{"formula": "Co4NiAl5", "sg": "P4/m", "case": "-3.6% biaxial strain in the (001) plane", "xc": "TPSS", "net spin moment [μB/atom]": 0.12}
{"formula": "Sr4V3O10", "sg": "I4/mmm", "case": "-0.5% biaxial strain in the (001) plane", "xc": "GGA-PBE", "net spin moment [μB/atom]": 0.04}
{"formula": "V2MoSe6", "sg": "P4_2/mnm, tetragonal", "xc": "GGA-PBEsol", "net spin moment [μB/atom]": 0.07}
{"formula": "FeCoMnNi", "sg": "Pmmm, orthorhombic", "expt.": "FeCoMnNi (fcc, Fm-3m): saturation moment per atom = 0.19 μB (as-cast, not at 0 K)", "xc": "GGA-PBE", "net spin moment [μB/atom]": 1.05}